The (010) surface of ThRh [Cmcm] was studied in r2SCAN+rVV10, where its workfunction equals 4.00 eV.

Within r2SCAN+rVV10, Na2CdO2 [I4/mmm, no. 139] is found to have a volume of 14.9 Å³ per atom.

HfSnO4 [Pmn21] was studied in r2SCAN+rVV10, where its CBM effective mass equals 0.40 m₀.

Within r2SCAN+rVV10, Al2SeS2 [I4_1md, no. 109] is found to have a ΔEf of -1.16 eV per atom.

rhodium (111) with an overlayer of platinum (strain +1%, temperature 25 °C, pressure 10 Pa) was studied in PBE (remark: counted from water less hydrogen), where its ΔE(O*) equals 1.85 eV.

Within G0W0 from r2SCAN, with the vacuum from r2SCAN, a PbZrMo2S6(0001) slab [P6_3/mcm, no. 193] is found to have a G0W0 ionization potential of 4.31 eV and an electron affinity from one-shot GW of 3.37 eV.

Within DFT (r2SCAN), a LuYTi4Si2(001) slab [Amm2, no. 38] is found to have an E_surf of 0.93 J/m².

Within HSE (32% exact exchange), germanium in Al43In5N48 is found to have an energy relative to the unstrained binaries of 57 meV per cation.

LaThCu4 [P6/mmm, no. 191] was studied in DFT (r2SCAN), where its volume equals 20.0 Å³ per atom.

Within PBE-D3(BJ), GME-SiO2 (250 K, 2.5 bar) is found to have a framework energy relative to the quartz phase of 13.7 kJ/mol per T.

SrSn2S3 [P-3m1, no. 164] was studied in DFT (r2SCAN), where its ΔEf equals -1.04 eV per atom.

Within DFT (PBEsol), Mg2Zn2Se3Te/In2PAs (ε = −0.3%, cation-first stacking, As–Zn pairs) is found to have a barrier strain magnitude of 1.06 %.